First-principles data

The band of the bend of OH bonded to Si (mixed with the Si-O stretch of O bonded to Ru and Si; motion of the slab's own bonds; the 2nd highest in wavenumber of 3 such; one mode per cell) at the reacting site after the step O-Ru(C5H5)(CO)2* + H2O → O-Ru(OH)(CO)2* + CpH (earlier: RuCpEt(CO)2 binds at O-H and loses Et as C2H6) on α-cristobalite SiO2(101) slab bearing 4.9 single silanols (≡Si-OH) per square nanometer of surface (in-plane cell area of 1.6 nm²) was studied in r2SCAN+rVV10 (remark: not checked against measurements; the product may have lower forms), where its absolute IR intensity A per cell (E-field perpendicular to the surface) equals 18 km/mol. The band of the rock of GeH3 bonded to Ge (2 modes per cell) at the reacting site after the step Ge2H6(g) → Ge2H5* + H* (at the two atoms of one dimer (bare Si and bare Si)) on otherwise H-covered Si(001)-2×1 (2.4 nm² cell) was studied in rev-vdW-DF2 (remark: not checked against measurements; the product may have lower forms), where its absolute IR intensity A per cell (E-field perpendicular to the surface) equals 7.9 km/mol. The band of the antisymmetric Hf-O stretch of O bonded to three Hf and Mo (mixed with the Mo-O stretch of O bonded to three Hf and Mo; the highest in wavenumber of 3 such; one mode per cell) at the reacting site after the step O-MoF5* + H2O → O-MoF4(OH)* + HF (earlier: MoF6 binds at O-H and loses F as HF) on hydroxylated m-HfO2(-111) surface (OH coverage: 2.3 nm⁻² terminal, 2.3 nm⁻² bridging) (in-plane cell area of 1.3 nm²) was studied in DFT-PBEsol (remark: not checked against measurements; other bonds also changed, which the equation doesn't show; the product may have lower forms; less sure, as it couples to atoms that were held), where its absolute IR intensity A per cell (E-field perpendicular to the surface) equals 19 km/mol. The band of the scissor of NH2 bonded to Si (mixed with the scissor of NH2 bonded to Hf; scissor of NH2 bonded to Hf and Si; 4 modes per cell) at the reacting site after the step N-HfCl(NH2)2* + NH3 → N-Hf(NH2)3* + HCl (earlier: HfCl4 binds at N-H and loses Cl as HCl, then NH3 replaces the grafted group's Cl with NH2, releasing HCl (twice)) on β-Si3N4(0001) (NH2: 6.0 nm⁻², NH: 6.0 nm⁻²) (in-plane cell area of 1.5 nm²) was studied in rev-vdW-DF2 (remark: not checked against measurements; the product may have lower forms), where its absolute IR intensity A per cell (E-field perpendicular to the surface) equals 86 km/mol.